Calculated properties

Task: estimate the r2SCAN result for Ti5InAl4 (P4/mmm).
Answer: L* 76, redness (a*) -1, b* 2 and CIE 1976 a,b chroma 2

Q: What does HSE06 give for K7NbP4 (Pmn21)?
A: The computed E_g is 2.12 eV.

Task: estimate the r2SCAN result for AgCuZrSe3 (P2_1/m, #11).
Answer: elastic modulus c46 7.2 GPa

Q: What does HSE06 give for Cr2TiTe6 (C2/m, #12)?
A: The computed E_g is 0.00 eV.

Task: estimate the HSE06 result for Ba2Nb2O7 (Cmc2_1, #36).
Answer: computed E_g 4.26 eV

Q: What does r2SCAN give for NiBiAs (Pmn2_1, #31)?
A: The width of the energy range where the principal components of Re ε differ in sign is 0.00 eV and the avg. Im ε_inter for λ from 800 to 2500 nm is 41.

Q: What does r2SCAN give for Y2Co2SnC (Immm)?
A: The zz component of the Sn electric-field-gradient tensor in its principal axis system is -20.0 ×10²¹ V/m², the EFG asymmetry parameter η at the Sn site is 0.45, the zz component of the C electric-field-gradient tensor in its principal axis system is -3.75 ×10²¹ V/m² and the EFG asymmetry parameter η at the C site is 0.06.

Task: estimate the r2SCAN result for Gd (Cmme).
Answer: magnetization M 0.00 Bohr magnetons per atom
In the lab, Gd (α) shows a saturation moment per atom of 7.63 μB (at ~0 K, easy axis 30° to c).

Task: estimate the r2SCAN result for CaB2O4 (P6_3, #173).
Answer: ΔE(VB1–VB2) 0.02 eV

Task: estimate the r2SCAN+rVV10 result for RbLuCdSe3 (Cmcm, #63).
Answer: density of states effective mass for electrons 0.28 m_e, N_c at 300 K 3.6e+18 cm^-3, energy separation to the next conduction band 0.25 eV, effective hole mass 0.70 m_e, valence-band density-of-states effective mass 1.0 m_e and effective density of states in the valence band at 300 K 2.7e+19 cm^-3

Q: What does r2SCAN give for SrCaMg (P4/nmm, #129)?
A: The unscreened Drude plasma frequency ħω_p is 3.57 eV, the lowest bare plasma energy over all polarisations is 2.69 eV, the ħω of the lowest plasmon is 8.66 eV, the −Re(ε)/Im(ε) at a wavelength of 633 nm is 2.3, the solar absorptivity of the opaque material is 23 % and the visible light transmission (VLT) through a 10 nm film is 63 %.

Task: estimate the r2SCAN result for NbV3Mo2 (P4/mmm, #123).
Answer: density of states at the Fermi energy 1.10 per eV per atom